DFT results

[DFT (LDA)] Pca2₁ Hf0.75Zr0.25O2 with 6.25% Sc on cation sites, compensated by vacancies on 1.56% of O sites, σ = 0, Hf23Zr7Sc2O63 SQS (one configuration), monodomain, direction 1 = longest axis, direction 3 = +P defined from the fluorite structure (remark: not checked against measurements): piezoelectric stress constant e33 = -1.37 C/m2, piezoelectric stress constant e31 = -1.01 C/m2, piezoelectric stress constant e32 = -1.33 C/m2, piezoelectric stress constant e15 = -0.13 C/m2, piezoelectric stress constant e24 = 0.71 C/m2
[HSE06-D3(BJ)//r²SCAN+rVV10] hydroxylated (-111) surface of monoclinic ZrO2, with 4.5 bridging OH groups per nm², reaction O-H* + MoO2Cl2 → O-MoO2Cl* + HCl at a full inhibitor layer of (dimethylamino)trimethylsilane (bound by SiMe3(NMe2) + H* → SiC3H9* + C2H7N; 3.0 per nm²), 1.33 nm² surface unit cell (remark: not checked against measurements): net reaction energy with reactants and products at infinite separation = 0.35 eV
[DFT-HSE06] wurtzite CdSe in P63mc, Mo on Cd's site: luminescence band width at room temperature for capture of a hole by the defect with charge +1 = 0.37 eV
[RPBE] Ag at the (10-12)[1-210] symmetric tilt grain boundary of hcp Ru, area per solute atom of 0.69 nm² (remark: only its sign in r2SCAN was checked against measurements): ΔW_sep per solute atom (Rice-Wang), solute at the most stable site of either fracture surface, negative for embrittlement = -1.90 eV
[CCSD(T)//ωB97X-D3(BJ)] gas-phase dissociative electron attachment e⁻ + GeCl(NMe2) → Ge(NMe2)⁻ + Cl (remark: not checked against measurements; a ground state's spin is unsure): thermodynamic threshold energy at 0 K = 3.84 eV
[PBEsol on r²SCAN+rVV10 geometries] short-circuited HfN(111)/GaN(0001)/HfN(111) capacitor with a wurtzite film and Hf-terminated electrodes, B1-phase HfN strained in plane to the film's lattice parameters, 8 cation layers in the film, monodomain (remark: the same calculation in r2SCAN+rVV10 missed its lab check; an interface reacted; a band edge is near the Fermi level in r2SCAN+rVV10, so carriers may spill into the film; includes any change in the interface's bonding): change in the interfacial barrier EC − EF on ferroelectric switching (P away from minus toward the electrode) = 1.12 eV
[optB88-vdW//r²SCAN+rVV10] bare TiN(100) slab, reaction [C5H7O2]* + TiCl4 → Cl* + [C5H7O2]TiCl3* at a full inhibitor layer of acetylacetone (enol) (bound by Hacac → C5H7O2* + ½ H2; 3.4 per nm²), less one molecule per cell,, 1.78 nm² surface unit cell (remark: not checked against measurements; from a constrained structure, not a true saddle): apparent activation energy relative to the separated reactants = -0.70 eV
[ωB97M-V/C-PCM//B3LYP-D4] the aqueous cleavage of the Si-Cl bond of SiCl(OH)2-Cl by HF2⁻, 3 further explicit waters, etchant at 1 mol/L, associative path (remark: this method missed its lab check): maximum Gibbs energy rise from the reactants or any minimum to a later transition state at 25 °C = 32.2 kJ/mol, log10(k_Eyring/s⁻¹) per bond at 25 °C with 1 mol/L etchant = 7.1
[LAK ΔSCF on r²SCAN geometries] non-crystalline In–Ga–Zn oxide with [In]:[Ga]:[Zn] = 10:1:1, In atom (with a share of the trapped electrons; neighbours O at 2.10, 2.15 and 2.15 Å; nearest metal In at 2.74 Å; 2.76 Å from the defect) at interstitial H (charge -1; as a hydroxyl; nearest metals In at 2.6 Å, Zn at 2.6 Å, In at 2.7 Å, In at 2.8 Å and Zn at 2.9 Å) (remark: not checked against measurements; a learned potential made the glass; it may ionize in a larger cell; metals trap two of the electrons, and in HSE06 such forms are almost never as stable as charge +1; without the cell's charged background, about 0.2 eV higher per unit of positive charge): EB(In 3d) − ⟨EB(In 3d, defect-free film)⟩ = -0.41 eV
[optB88-vdW//r²SCAN+rVV10] bare W(110), trimethylaluminium adsorbed on a full inhibitor layer of bis(dimethylamino)dimethylsilane (bound by SiMe2(NMe2)2 → SiC4H12N* + C2H6N*; 1.3 per nm²), less one molecule per cell,, 1.48 nm² cell (remark: not checked against measurements): adsorption energy of the intact molecule, negative when bound = -1.88 eV
[vdW-DF2] RuCp2/Ni(111) (clean surface), associative (non-dissociative) adsorption at 1.20 nm⁻² (remark: the same calculation in r2SCAN+rVV10 missed its lab check; at best metastable, as a reacted form is lower in r2SCAN+rVV10): electronic adsorption energy ΔE_ads, exothermic negative = -0.50 eV
[r²SCAN+rVV10 on r²SCAN geometries] extra Al atom in borophosphosilicate glass with 3 B and 2 P per 14 Si, for q = 0, averaged over cells with only the lowest-energy site of each counted (remark: not checked against measurements; the glass is a bond-switching model): E_sol (ref. bulk Al) = -1.36 eV, solution energy relative to an isolated Al atom = -5.09 eV
[harmonic transition-state theory on RPBE//rev-vdW-DF2] Pt(CH3)(CO)2* → Pt(CH3)(CO)* + CO* on Si-terminated PtSi(011) (b < a < c): base-10 logarithm of the forward reaction rate constant in s⁻¹ at 200 °C = 10.1, base-10 logarithm of the forward reaction rate constant in s⁻¹ at 300 °C = 10.7, base-10 logarithm of the forward reaction rate constant in s⁻¹ at 400 °C = 11.1
[ωB97X-D3(BJ)] gaseous Ge(OMe)4, name: tetramethoxygermane: Hirshfeld charge q(Ge) = 0.64 e, partial charge on each coordinated methoxy group in the Hirshfeld scheme = -0.16 e
[DFT-r2SCAN] regular In-O bonding site near the all-amorphous interface of HfO2 on In3GaZn2O8, 2.3 Å into the amorphous In3GaZn2O8 from interface 1, total charge 0, reaction: In-O + H2 → In-H + H-O (remark: one path at one site in one model; the bonds that change differ from those named; not checked against measurements): EIS relative to neutral site + H2(g) = 0.43 eV, energy at the top of the minimum-energy path relative to the unreacted neutral site and isolated H2 = 1.51 eV, EFS − E(site⁰) − E(H2, gas) = 1.12 eV
[HSE06-D3(BJ) on r²SCAN+rVV10 geometries] a parallel bilayer of WS2 midway between AbA BcB and AbA CaC stacking, under a vertical pressure of 4 GPa, sites lettered from the bottom, anions in capitals (remark: not checked against measurements; sensitive to the layer spacing, which this method didn't relax): ΔH relative to AbA BcB = 48.45 meV per unit cell